Ga2Ti6As (P-62m, hexagonal) was studied in AM05, where its density of states N(E) averaged over approximately EF ± 0.2 eV equals 0.825 states/eV per atom.
Cu2SbTe (Amm2, orthorhombic) was studied in rev-vdW-DF2, where its density of states N(E) averaged over approximately EF ± 0.2 eV equals 0.400 states/eV per atom and its average Fermi velocity equals 7.235 10⁵ m/s.